According to DFT-HSE06, ScCrO2(OH)2 [Fdd2] has a calculated direct band gap of 4.70 eV.